Calculated properties

Within r2SCAN+rVV10, ErSiO in R-3m is found to have a density of 7.08 g/cm³ and an energy above competing phases of -4 meV/atom.
PtK2C2 in P-3m1 was studied in rev-vdW-DF2, where its density equals 4.19 g/cm³ and its energy above competing phases equals -9 meV/atom.
YSCl in Pmmn was studied in r2SCAN+rVV10, where its density equals 3.27 g/cm³, its energy above competing phases equals 13 meV/atom and its cohesive energy equals 5.46 eV/atom.
Ti2MoTl in P4/mmm was studied in DFT (r2SCAN), where its density equals 9.32 g/cm³, its energy above competing phases equals -50 meV/atom, its cohesive energy equals 4.41 eV/atom and its states at Fermi level equals 0.42 per eV per atom.